Computed values

crystal; case; method; remark; result
RuBr(CO)3 → RuBr(CO)2 + CO (gas phase); -; r²SCAN-D4//ωB97X-D3(BJ); not checked against measurements; D_0 1.34 eV
NH2/NH-terminated amorphous Si3N4 (4.3 NH2/nm², 4.3 NH/nm²); "reaction C2H3O2* + H* → AcOH at a full inhibitor layer of acetic acid (bound by AcOH + NH2* → C2H3O2* + NH3; 4.3 per nm²), 1.16 nm² cell"; transition-state theory on HSE06-D3(BJ)//r²SCAN+rVV10; "r2SCAN+rVV10 missed its lab check on layers' densities and losses; a higher saddle may lie on the way; its edge-sharing tetrahedra may be unusually reactive; one patch of a glass that a learned potential made; the loss may only thin the layer; the saddle may be that of another motion; the slab has a lower form"; "log₁₀ of the net reaction rate per surface site (s⁻¹) at 150 °C, side reactions ignored -30.4; log₁₀ of the net reaction rate per surface site (s⁻¹) at 250 °C, side reactions ignored -21.1; log₁₀ of the net reaction rate per surface site (s⁻¹) at 350 °C, side reactions ignored -14.9; log₁₀ of the net reaction rate per surface site (s⁻¹) at 450 °C, side reactions ignored -10.4"